Simulation summary

Q: What does r2SCANh give for monoclinic Sc2(SeO3)2(SeO4) (No. 14)?
A: The electronic permittivity is 3.14, the lowest optical vibration at Γ is 45 cm⁻¹ and the highest vibration at Γ, with the longitudinal shift is 1000 cm⁻¹.

Task: estimate the r²SCAN result for the (21-31) surface of Ti2NbO6 (P-31m).
Answer: work function 4.3 eV

Task: estimate the HSE06 result for trigonal AlThSbO6 (No. 149).
Answer: magnetic moment 0.0 μB/atom

Task: estimate the Boltzmann equation in the hybrid HSE06, with Cu's mass set to 16 result for sulvanite-type copper tantalum sulfide (No. 215) (temperature: 300, mass of: Cu, mass: 16.0).
Answer: mean lattice thermal conductivity at 300 K by the Boltzmann equation in HSE06, with one element's mass changed 7.88 W/(m K), lattice thermal conductivity in its best direction at 300 K by the Boltzmann equation in HSE06, with one element's mass changed 7.88 W/(m K), lattice thermal conductivity in its worst direction at 300 K by the Boltzmann equation in HSE06, with one element's mass changed 7.88 W/(m K), ratio of the best direction's lattice thermal conductivity to the worst's at 300 K by the Boltzmann equation in HSE06, with one element's mass changed 1.00, mean lattice thermal conductivity with one isotope of each element at 300 K by the Boltzmann equation in HSE06, with one element's mass changed 7.91 W/(m K) and mean width of the phonons, as a share of their frequency, at 300 K by the Boltzmann equation in HSE06, with one element's mass changed 2.64 %

Task: estimate the r2SCANh result for tetragonal BeCdSn2P4 (No. 82).
Answer: formation energy -0.2 eV/atom

Task: estimate the Boltzmann equation in r2SCAN result for YMoN2 (Pnma) (remark: without scattering by electrons; metallic, and in good metals electrons carry most of the heat; the lattice part leaves out scattering by electrons, so may be too high).
Answer: ratio of the lattice thermal conductivity in r2SCAN at 300 K in the best direction to that in the worst 1.77, lattice thermal conductivity in r2SCAN at 300 K in the worst direction 18.65 W/(m K) and mean lattice thermal conductivity at 300 K by the Boltzmann equation in r2SCAN 24.28 W/(m K)

Task: estimate the r²SCAN result for orthorhombic Zn3Sn2O7 (No. 36).
Answer: shear modulus 79 GPa and Young's modulus 208 GPa

Q: What does r2SCAN+rVV10 give for trigonal ordered HgSe0.25S0.75 (No. 154)?
A: The density is 8.30 g/cm³, the energy above competing phases is 5 meV/atom and the cohesive energy is 2.10 eV/atom.